First-principles data

BLYP predicts that NbAl intermetallic (P4/mmm, no. 123) has a density of states N(E) averaged over approximately E_F ± 0.4 eV of 0.590 states/eV per atom, an elastic constant C11 of 267.1 GPa, an elastic constant C12 of 42.50 GPa, an elastic constant C13 of 93.50 GPa, an elastic constant C33 of 187.4 GPa and an elastic constant C44 of 81.52 GPa. rVV10 predicts that tantalum tungsten sulfide (TaWS4) (R3m, no. 160) (periodic 1/1 multilayer) has a density of states N(E) averaged over approximately E_F ± 0.4 eV of 0.356 states/eV per atom. LAK gives B2 YMg a density of states N(E) averaged over approximately E_F ± 0.4 eV of 0.910 states/eV per atom. PBEsol predicts that PtSrSi2Ge (I4mm, no. 107) has a density of states N(E) averaged over approximately E_F ± 0.4 eV of 0.289 states/eV per atom, a Hill-averaged shear modulus G_H of 49.93 GPa, a modulus of elasticity (Hill average) of 128.5 GPa, an elastic constant C11 of 158.2 GPa, an elastic constant C12 of 66.37 GPa and an elastic constant C13 of 71.20 GPa. PBEsol gives ordered Ba0.5Sr0.5ZnSi (P4mm, no. 99) a density of states N(E) averaged over approximately E_F ± 0.4 eV of 0.189 states/eV per atom. r2SCAN gives Cu3Ni3Sn2 intermetallic (P-3m1, no. 164) (periodic 2/2 multilayer) a density of states N(E) averaged over approximately E_F ± 0.4 eV of 0.497 states/eV per atom. WC gives palladium platinum nickel germanide (PdPt2NiGe2) (P3m1, no. 156) a density of states N(E) averaged over approximately E_F ± 0.4 eV of 0.356 states/eV per atom. r²SCAN+SOC gives ordered Hf0.5Ti0.5In0.5Al0.25Ga0.25 (Pmm2, no. 25) (periodic 1/1 multilayer) a density of states N(E) averaged over approximately E_F ± 0.4 eV of 0.665 states/eV per atom. PBEsol+SOC predicts that FeCo2Pt2Pd3 intermetallic (P4/nmm, no. 129) (periodic 2/2 multilayer) has a density of states N(E) averaged over approximately E_F ± 0.4 eV of 1.064 states/eV per atom, a maximum local spin moment of 2.923 μB and a magnitude of the largest atomic orbital magnetic moment of 0.093 μB. vdW-DF-C09 gives W4Ir2PtAg intermetallic (Pmm2, no. 25) a density of states N(E) averaged over approximately E_F ± 0.4 eV of 0.548 states/eV per atom. r2SCAN predicts that LaCa2GeN (P4/mmm, no. 123) has a density of states N(E) averaged over approximately E_F ± 0.4 eV of 0.059 states/eV per atom. rSCAN predicts that LaZrMn4 intermetallic (F-43m, no. 216) (periodic 1/1 multilayer) has a density of states N(E) averaged over approximately E_F ± 0.4 eV of 1.057 states/eV per atom, a DOS spin polarization near E_F of -33.68 % and a maximum local spin moment of 3.587 μB. LDA gives titanium tin phosphide (Ti2SnP) (P63/mmc, no. 194) a density of states N(E) averaged over approximately E_F ± 0.4 eV of 0.737 states/eV per atom. PBEsol predicts that RuCoCaSiGe (P4mm, no. 99) (periodic 1/1 multilayer) has a density of states N(E) averaged over approximately E_F ± 0.4 eV of 0.680 states/eV per atom. r2SCAN gives PbBa8GeP2 (P4/mmm, no. 123) (periodic 2/2 multilayer) a density of states N(E) averaged over approximately E_F ± 0.4 eV of 0.529 states/eV per atom. r²SCAN+SOC predicts that dimolybdenum carbide (P-3m1, no. 164) has a density of states N(E) averaged over approximately E_F ± 0.4 eV of 0.506 states/eV per atom. TASK gives Cr3Si-type PtTa3 a density of states N(E) averaged over approximately E_F ± 0.4 eV of 0.873 states/eV per atom. LDA gives ordered PdIn1.5Ga0.5 (Pn-3m, no. 224) (remark: doubtful) a density of states N(E) averaged over approximately E_F ± 0.4 eV of 0.349 states/eV per atom. rev-vdW-DF2 gives MnNiSe2 (P-4m2) a density of states N(E) averaged over approximately E_F ± 0.4 eV of 0.775 states/eV per atom. r2SCAN gives PtRhIn4 intermetallic (P4/mmm, no. 123) (periodic 1/1 multilayer) a density of states N(E) averaged over approximately E_F ± 0.4 eV of 0.432 states/eV per atom. LDA gives HfCu3 intermetallic (Pm-3m, no. 221) a density of states N(E) averaged over approximately E_F ± 0.4 eV of 0.985 states/eV per atom. WC+SOC predicts that ScPd (Pm-3m) has a density of states N(E) averaged over approximately E_F ± 0.4 eV of 0.721 states/eV per atom. r²SCAN+SOC gives AgIn2 intermetallic (P63/mmc, no. 194) a density of states N(E) averaged over approximately E_F ± 0.4 eV of 0.334 states/eV per atom. HSE06 gives calcium platinum rhodium silicide (Ca2PtRhSi2) (P-4m2, no. 115) (periodic 1/1 multilayer) a density of states N(E) averaged over approximately E_F ± 0.4 eV of 0.347 states/eV per atom.